| crystal | symmetry | case | theory | Hf Bader charge (mean of 2 atoms, 3.4 Å from defect centre) [e] | Hf Bader charge (mean of 3 atoms, 3.5 Å from defect centre) [e] | atoms-in-molecules (AIM) charge of one hafnium atom 3.6 Å from the defect's center [e] | atoms-in-molecules (AIM) charge of one oxygen atom 3.6 Å from the defect's center [e] | atoms-in-molecules (AIM) charge of one hafnium atom 4.0 Å from the defect's center [e] | atoms-in-molecules (AIM) charge of one oxygen atom 4.4 Å from the defect's center [e] |
|---|---|---|---|---|---|---|---|---|---|
| monoclinic HfO2 | P21/c | Mo on Hf's site, charge +2 | r2SCAN | 2.66 | 2.65 | 2.66 | -1.28 | 2.67 | -1.35 |